Computed values

Crystal & Symmetry & Method & Mean interband ε″ (800–2500 nm) \\
\hline
tetragonal Al₂Cu₂Ni₂TiZr & P-4m2 & r²SCAN & 35 \\